DFT results

Q: What does r2SCAN meta-GGA give for Hf2Sc2N3 [C2/m]?
A: The interband ε2 at 3 eV is 8.3 and the interband ε2 at 5 eV is 4.4.

Task: estimate the r2SCAN meta-GGA result for SnHfCuS4 [Imma].
Answer: interband ε2 at 3 eV 7.3 and interband ε2 at 5 eV 8.3

Task: estimate the r2SCAN meta-GGA result for ZnPt3Ni2 [P4/mmm].
Answer: interband ε2 at 3 eV 12 and interband ε2 at 5 eV 5.8

Q: What does r2SCAN+rVV10 give for BiLa3Te2 [Immm]?
A: The interband ε2 at 3 eV is 7.2 and the interband ε2 at 5 eV is 10.

Task: estimate the r2SCAN meta-GGA result for SnNiCu2 [Pmmn].
Answer: interband ε2 at 3 eV 12 and interband ε2 at 5 eV 9.5

Q: What does r2SCAN meta-GGA give for MoTa2Ti [P4/mmm]?
A: The interband ε2 at 0.5 eV is 149, the interband ε2 at 0.75 eV is 57, the interband ε2 at 1 eV is 27, the interband ε2 at 1.25 eV is 20, the interband ε2 at 1.5 eV is 24 and the interband ε2 at 2 eV is 19.

Task: estimate the r2SCAN meta-GGA result for Mo2YSiC [Cmcm].
Answer: interband ε2 at 0.5 eV 31, interband ε2 at 0.75 eV 46, interband ε2 at 1 eV 35, interband ε2 at 1.25 eV 35, interband ε2 at 1.5 eV 30 and interband ε2 at 2 eV 21

Task: estimate the r2SCAN meta-GGA result for AlRuTh [Pnma].
Answer: interband ε2 at 3 eV 20 and interband ε2 at 5 eV 11